Task: estimate the PBEsol on r²SCAN geometries result for Ag_i in amorphous As2Se3 (Fermi level in the centre of the gap) (remark: the same calculation in r2SCAN missed its lab check; a learned potential made the glass; no lower charge was tried; the guest binds to a flaw of the glass in some cells).
Answer: most stable charge state -1 e